Simulation summary

clean Ru(0001) surface, reaction HfCp(NMe2)3 → C11H22HfN3* + H* (by C-H scission; HfCp(NMe2)3 = (cyclopentadienyl)tris(dimethylamido)hafnium) at a full inhibitor layer of octylphosphonic acid (bound by OctPO3H2 → PC8H18O3* + ½ H2; 5.7 per nm²), less one molecule per cell,, 1.57 nm² supercell, gas pressure 10 Pa / transition-state theory on r²SCAN+rVV10 (remark: not checked against measurements; from a constrained structure, not a true saddle; the inhibitors move aside, over an unknown barrier; the reference layer relaxed to a lower form; with estimated vibrations) / log10 of the frequency factor for reaction of the adsorbed molecule in s⁻¹ at 250 °C 8.4 / log10(k/s⁻¹) from the adsorbed state at 250 °C -54.9
bare tetragonal W2N(001) (β-Mo2N structure type), reaction Ru(EtCp)2 → C14H17Ru* + H* (by C-H scission, with the H going to the surface's N; Ru(EtCp)2 = bis(ethylcyclopentadienyl)ruthenium), 1.46 nm² supercell, gas pressure 10 Pa / transition-state theory on r²SCAN+rVV10 (remark: this method missed its lab check on sticking probabilities; crowded by its periodic images; the adsorbed molecule has a nearly broken bond; the slab has a lower form; with estimated vibrations) / log10 of the frequency factor for reaction of the adsorbed molecule in s⁻¹ at 250 °C 13.3 / log10(k/s⁻¹) from the adsorbed state at 250 °C -3.7
OH/H-terminated Si0.5Ge0.5(100) (Si-OH and Ge-H on every dimer, alternating from side to side along the row), reaction MoCl5 → MoCl4* + Cl* (opening one of the surface's Si-Ge bonds), 1.22 nm² supercell, gas pressure 10 Pa / transition-state theory on r²SCAN+rVV10 (remark: this method missed its lab check on sticking probabilities; one random arrangement of the alloy; with estimated vibrations) / log10 of the frequency factor for reaction of the adsorbed molecule in s⁻¹ at 250 °C 12.1 / log10(k/s⁻¹) from the adsorbed state at 250 °C 2.5
amorphous Si2N2O slab bearing NH2 (1.7 nm⁻²), OH (3.4 nm⁻²) and NH (3.4 nm⁻²), reaction N-H* + Ru(PhEt)(Et-chd) → N-Ru(Et-chd)(PhEt·H)* (Ru(PhEt)(Et-chd) = (1-ethyl-1,4-cyclohexadiene)(ethylbenzene)ruthenium), 1.18 nm² supercell, gas pressure 10 Pa / transition-state theory on r²SCAN+rVV10 (remark: this method missed its lab check on sticking probabilities; a lower path may exist; crowded by its periodic images; its edge-sharing tetrahedra may be unusually reactive; one patch of a glass that a learned potential made; the slab has a lower form; with estimated vibrations) / log10 of the frequency factor for reaction of the adsorbed molecule in s⁻¹ at 250 °C 12.1 / log10(k/s⁻¹) from the adsorbed state at 250 °C -6.8
amorphous HfO2 surface bearing 6.7 OH groups per nm², reaction [C6H4FN]H* + Hf(NMe2)4 → [C6H4FN]Hf(NMe2)3* + HNMe2 (Hf(NMe2)4 = tetrakis(dimethylamido)hafnium) at a full inhibitor layer of FC6H4NH2 (bound by FC6H4NH2 + OH* → C6H5NF* + H2O; 3.3 per nm²), less one molecule per cell,, 1.19 nm² supercell, gas pressure 10 Pa / transition-state theory on r²SCAN+rVV10 (remark: not checked against measurements; one patch of a glass that a learned potential made; with estimated vibrations) / log10 of the frequency factor for reaction of the adsorbed molecule in s⁻¹ at 250 °C 9.3 / log10(k/s⁻¹) from the adsorbed state at 250 °C 1.3
clean Cu(111) surface, reaction [C5H7O2]* + HfCp2Me2 → Me* + [C5H7O2]Hf(C5H5)2Me* (HfCp2Me2 = bis(cyclopentadienyl)dimethylhafnium) at a full inhibitor layer of acetylacetone (enol) (bound by Hacac → C5H7O2* + ½ H2; 2.7 per nm²), 1.48 nm² supercell, gas pressure 10 Pa / transition-state theory on r²SCAN+rVV10 (remark: not checked against measurements; from a constrained structure, not a true saddle; the true top may be higher; with estimated vibrations) / log10 of the frequency factor for reaction of the adsorbed molecule in s⁻¹ at 250 °C 12.0
dried a-SiO2 with strained, exposed Si sites and 1.4 free OH/nm², reaction O-H* + Hf(MeCp)2Me(OMe) → O-Hf(MeCp)2Me* + MeOH (Hf(MeCp)2Me(OMe) = methoxo(methyl)bis(methylcyclopentadienyl)hafnium), 1.45 nm² supercell, gas pressure 10 Pa / transition-state theory on r²SCAN+rVV10 (remark: this method missed its lab check on sticking probabilities; one patch of a glass that a learned potential made; the slab has a lower form; with estimated vibrations) / log10 of the frequency factor for reaction of the adsorbed molecule in s⁻¹ at 250 °C 12.9 / log10(k/s⁻¹) from the adsorbed state at 250 °C -0.9
TiN(111), with a full layer of O in the places of the next N, and H on one O in three, carrying the product of O-H* + MoCp2H2 → O-MoH(C5H5)2* + H2, reaction MoH(C5H5)2* + H2 → MoH2(C5H5)* + CpH, 0.93 nm² supercell, gas pressure 10 Pa / transition-state theory on r²SCAN+rVV10 (remark: not checked against measurements; from a constrained structure, not a true saddle; the precursor's own reaction is doubtful; the reference surface relaxed to a lower form; with estimated vibrations) / log10 of the frequency factor for reaction of the adsorbed molecule in s⁻¹ at 250 °C 11.1 / log10(k/s⁻¹) from the adsorbed state at 250 °C -0.1